Computed values

Q: What does rSCAN give for AlSi3 (#187) (remark: doubtful: it includes the strain energy of another functional's geometry)?
A: The energy of formation is 0.54 eV/atom.

Task: estimate the PBE result for Hg3SeTe2 (P-3m1).
Answer: calculated band gap 0.00 eV

Task: estimate the optB88-vdW result for NaBaZrTaO6 (#216).
Answer: mean electron mass 0.47 m_e

Task: estimate the PBEsol result for Fe2Ru3Ni3 (#47).
Answer: longest distance from Ni to its first shell of neighbours 2.581 Å

Q: What does r2SCAN give for rutile tin dioxide (-0.75% biaxial strain in the (110) plane)?
A: The mean electron mass is 0.22 m_e.
In experiments on unstrained SnO2 (P42/mnm), the electron mass is 0.3 m_e (density-of-states).

Task: estimate the PBEsol result for rhombohedral AgBiSe2 (R-3m) (+2.4% uniaxial strain along [11-20]).
Answer: energy relative to the unstrained cell 2.534 meV/atom and uniaxial stress, positive in tension 1.416 GPa

Task: estimate the MACE-MPA-0+D3(BJ) (machine-learned potential) result for SnGe2SiO8 (Cmm2) (+1% biaxial strain in the (001) plane).
Answer: volume 9.9 Å³/atom

Task: estimate the GW (G0W0@PBE) result for Al6PAs5 (#156).
Answer: calculated band gap 2.02 eV

Q: What does PET-OMat-S (machine-learned potential) give for Ni4SiPd3 (#6) (remark: without LO-TO splitting)?
A: The top optical phonon is 333 cm-1.

Task: estimate the PBE result for silicon carbide (SiC) (#187).
Answer: lowest optical phonon at the zone centre (negative if imaginary) 172.6 cm⁻¹ and mean electronic relative permittivity 8.644
Experimentally, SiC (phase not stated) has an electronic permittivity of 6.52 (300 K).

Q: What does PBE give for L10 NiFe (#123) (+1% biaxial strain in the (001) plane, other dimensions held)?
A: The density of states within about 0.2 eV of the Fermi level is 0.649 states/eV per atom, the mean Fermi velocity is 4.651 10⁵ m/s, the spin polarisation near the Fermi level is -49.72 %, the largest spin moment on one atom is 2.667 μB, the energy relative to the unstrained cell is 2.609 meV/atom and the mean in-plane stress, positive in tension is 3.772 GPa.
As measured, unstrained Fe0.5Ni0.5 (alloy, Fm-3m) has an ordered moment of 2.6 μB (for Fe, neutron diffraction and magnetometry).

Task: estimate the HSE06@PBE result for ordered In0.5Al0.25Ga0.25N (#8) (+0.5% biaxial strain in the (100) plane).
Answer: calculated band gap 1.84 eV